Simulation summary

transition-state theory on optB88-vdW//r2SCAN+rVV10 gives the reaction [C3H5O]* + Ru(EtCp)2 → EtCp* + [C3H5O]Ru(EtCp)* (Ru(EtCp)2 = bis(ethylcyclopentadienyl)ruthenium) at a full inhibitor layer of acetone (bound by acetone → C3H5O* + ½ H2; 3.4 per nm²) on bare TiN(100) (1.78 nm² cell, gas at 10 Pa) (remark: not checked against measurements; from a constrained structure, not a true saddle; the final products' energy is unknown; with estimated vibrations) a log10 of net reaction events per site per second at 150 °C, disregarding competing reactions of -47.5, a log10 of net reaction events per site per second at 250 °C, disregarding competing reactions of -38.6 and a log10 of net reaction events per site per second at 350 °C, disregarding competing reactions of -32.5.